When CH3Cl (space group P21/c) is calculated with rVV10, the calculated direct gap E$_{g}$,dir is 5.096 eV.

When Li$_{3}$BiO$_{4}$ (space group I$\bar{4}$3m) (constrained to the Li$_{3}$NbO$_{4}$ lattice) is calculated with HSE06, the calculated direct gap E$_{g}$,dir is 3.352 eV, the Hill shear modulus is 62.30 GPa, the isotropic Young's modulus in the Voigt–Reuss–Hill (VRH) scheme is 162.0 GPa, the elastic tensor component C$_{11}$ is 192.4 GPa, the elastic tensor component C$_{12}$ is 106.5 GPa and the elastic tensor component C$_{44}$ is 79.96 GPa.

When thoreaulite (Ta$_{2}$SnO$_{6}$) (under an applied pressure of 10 GPa) is calculated with PBEsol, the calculated direct gap E$_{g}$,dir is 2.044 eV.

When Ca$_{3}$PClBr$_{2}$ (space group P4/mmm) is calculated with DD-r²SCANH, the calculated direct gap E$_{g}$,dir is 3.249 eV.